DFT results

Compound & Space group & System & Theory & Remark & top zone-centre optical mode [1/cm] \\
\hline
PdNiAgIn2 & P3m1 & - & HSE06 & without LO-TO splitting & 217 \\
Ir2MnGa & P4/mmm & - & MACE-MPA-0 (machine-learned potential) & without LO-TO splitting & 260 \\
C3IN & P21/m & under 6 GPa & HSE06+D3 & without LO-TO splitting & 2389 \\
Al7N2P4As & R3m & - & PET-OMat-S (machine-learned potential) & without LO-TO splitting & 693 \\